Simulation summary

compound & case & method & remark & result \\
\hline
amorphous HfO2 with 6.7 OH/nm² & reaction [C7H5O2]* + Hf(NMe2)4 → NMe2* + [C7H5O2]Hf(NMe2)3* (Hf(NMe2)4 = tetrakis(dimethylamido)hafnium) at a full inhibitor layer of benzoic acid (bound by PhCOOH + OH* → C7H5O2* + H2O; 5.0 per nm²), surface cell area 1.19 nm² & r2SCAN+rVV10 & not checked against measurements; from a constrained structure, not a true saddle; one patch of a glass that a learned potential made & E_TS relative to the separated reactants 5.63 eV; activation barrier relative to the adsorbed state 6.37 eV \\
clean (111) surface of copper & reaction AlCl3 → AlCl2* + Cl* at a full inhibitor layer of aniline (bound by aniline → C6H6N* + ½ H2; 5.4 per nm²), less one molecule per cell,, surface cell area 1.48 nm² & rev-vdW-DF2//r2SCAN+rVV10 & not checked against measurements; from a constrained structure, not a true saddle; the top may be a constrained point on the way into the layer & E_TS relative to the separated reactants -0.04 eV; shift of the transition-state energy by the inhibitor, inhibited less uninhibited surface, each at its best site 0.99 eV \\
clean (110) surface of tungsten & reaction WCl5 → WCl4* + Cl* at a full inhibitor layer of butanethiol (bound by BuSH → C4H9S* + ½ H2; 6.1 per nm²), surface cell area 1.48 nm² & r2SCAN+rVV10 & not checked against measurements; the inhibitors move aside, over an unknown barrier; the top may be a constrained point on the way into the layer & E_TS relative to the separated reactants 1.91 eV \\
clean (0001) surface of ruthenium & reaction Hf(MeCp)2Me2 → Hf(MeCp)Me2* + MeCp* (Hf(MeCp)2Me2 = dimethylbis(methylcyclopentadienyl)hafnium) at a full inhibitor layer of butanethiol (bound by BuSH → C4H9S* + ½ H2; 5.7 per nm²), surface cell area 1.57 nm² & r2SCAN+rVV10 & not checked against measurements; a surface atom is drawn up, over an unknown barrier; the top may be a constrained point on the way into the layer & E_TS relative to the separated reactants 7.11 eV; shift of the transition-state energy by the inhibitor, inhibited less uninhibited surface, each at its best site 10.04 eV \\
bare TiN(100) & reaction TiI4 → TiI3* + I* at a full inhibitor layer of aniline (bound by aniline → C6H6N* + ½ H2; 4.5 per nm²), less one molecule per cell,, 1.78 nm² cell & rev-vdW-DF2//r2SCAN+rVV10 & not checked against measurements; the top may be a constrained point on the way into the layer & E_TS relative to the separated reactants 0.10 eV; shift of the transition-state energy by the inhibitor, inhibited less uninhibited surface, each at its best site 3.20 eV \\
amorphous SiO2 with 4.1 OH/nm² & reaction [C6H5O3P]H* + Ru(EtCp)2 → [C6H5O3P]Ru(EtCp)* + EtCpH (Ru(EtCp)2 = bis(ethylcyclopentadienyl)ruthenium) at a full inhibitor layer of phenylphosphonic acid (bound by PhPO3H2 + OH* → PC6H6O3* + H2O; 3.4 per nm²), surface cell area 1.45 nm² & r2SCAN+rVV10 & not checked against measurements; from a constrained structure, not a true saddle; one patch of a glass that a learned potential made; the slab has a lower form & E_TS relative to the separated reactants 1.72 eV; activation barrier relative to the adsorbed state 2.40 eV \\
clean (111) face of CoSi2 exposing a Si-Co-Si triple layer & reaction [C6H5N]H* + MoO2Cl2 → [C6H5N]MoOCl2(OH)* at a full inhibitor layer of aniline (bound by aniline → C6H6N* + H*; 3.6 per nm²), surface cell area 1.10 nm² & rev-vdW-DF2//r2SCAN+rVV10 & not checked against measurements; an unconfirmed saddle & E_TS relative to the separated reactants 1.12 eV; activation barrier relative to the adsorbed state 1.64 eV \\
native-oxide model for ruthenium consisting of a disordered RuO2 layer on Ru(0001) with 3.8 OH per square nanometre & reaction Ru(chd)(CO)3 → Ru(chd)(CO)2* + CO (Ru(chd)(CO)3 = tricarbonyl(1,3-cyclohexadiene)ruthenium), surface cell area 1.57 nm² & RPBE//r2SCAN+rVV10 & r2SCAN+rVV10 missed its lab check on barriers; a structure isn't fully relaxed; its electronic state is in doubt; one patch of a glass that a learned potential made; other bonds change too & E_TS relative to the separated reactants 1.67 eV; largest E_a from a path minimum 1.02 eV \\
amorphous Si3N4 with 4.3 NH2 and 4.3 NH per nm² & reaction N-H* + Hf(NMe2)4 → N-Hf(NMe2)3* + HNMe2 (Hf(NMe2)4 = tetrakis(dimethylamido)hafnium) at a full inhibitor layer of phenol (bound by phenol → C6H5O* + H*; 1.7 per nm²), 1.16 nm² cell & r2SCAN+rVV10 & not checked against measurements; its edge-sharing tetrahedra may be unusually reactive; one patch of a glass that a learned potential made; the slab has a lower form & E_TS relative to the separated reactants -0.26 eV; activation barrier relative to the adsorbed state 0.87 eV; shift of the transition-state energy by the inhibitor, inhibited less uninhibited surface, each at its best site 0.65 eV; E(adsorbed products) − E(separated reactants) -0.82 eV; ΔE_rxn (separated reactants → separated products) -0.95 eV \\
Si0.5Ge0.5(100)-(2×1) slab with one H adsorbed on each atom of the surface dimers & reaction Ge-H* + MoF6 → Ge-F* + MoHF5, surface cell area 1.22 nm² & HSE06-D3(BJ)//r2SCAN+rVV10 & r2SCAN+rVV10 missed its lab check on barriers; a higher saddle may lie on the way; one random arrangement of the alloy; the path was followed in a higher electronic state & E_TS relative to the separated reactants 0.35 eV \\
hydroxylated wurtzite ZnO(0001), with 5.6 bridging OH per nm² & reaction O-H* + Ru(EtCp)2 → O-Ru(EtCp)* + EtCpH (Ru(EtCp)2 = bis(ethylcyclopentadienyl)ruthenium) at a full inhibitor layer of (dimethylamino)trimethylsilane (bound by SiMe3(NMe2) + H* → SiC3H9* + C2H7N; 2.8 per nm²), less one molecule per cell,, 1.44 nm² cell & r2SCAN+rVV10 & not checked against measurements; an unconfirmed saddle; the polar slab has an unscreened field & E_TS relative to the separated reactants 1.43 eV; activation barrier relative to the adsorbed state 2.46 eV; shift of the transition-state energy by the inhibitor, inhibited less uninhibited surface, each at its best site 0.67 eV \\
model of the native oxide film on cobalt, wurtzite CoO(0001) with bridging OH at a surface density of 5.7 nm⁻² & reaction O-H* + Ru(tmm)(CO)3 → O-Ru(CO)3(tmm·H)* (Ru(tmm)(CO)3 = tricarbonyl(trimethylenemethane)ruthenium) at a full inhibitor layer of butylphosphonic acid (bound by BuPO3H2 → PC4H10O3* + H*; 2.8 per nm²), less one molecule per cell,, surface cell area 1.40 nm² & optB88-vdW//r2SCAN+rVV10 & not checked against measurements; the reference layer relaxed to a lower form; this method nearly closes the oxide's gap & E_TS relative to the separated reactants 0.30 eV; activation barrier relative to the adsorbed state 1.50 eV; shift of the transition-state energy by the inhibitor, inhibited less uninhibited surface, each at its best site 0.13 eV; E(adsorbed products) − E(separated reactants) -0.80 eV \\
amorphous Al2O3 with 7.2 OH/nm² & reaction Mo(CO)6 → Mo(CO)5* + CO at a full inhibitor layer of octylphosphonic acid (bound by OctPO3H2 → OctPO3H2*; 4.5 per nm²), less one molecule per cell,, surface cell area 1.11 nm² & HSE06-D3(BJ)//r2SCAN+rVV10 & not checked against measurements; a higher saddle may lie on the way; an unconfirmed saddle; one patch of a glass that a learned potential made; the reference layer relaxed to a lower form; the slab has a lower form & E_TS relative to the separated reactants 1.97 eV; activation barrier relative to the adsorbed state 2.59 eV \\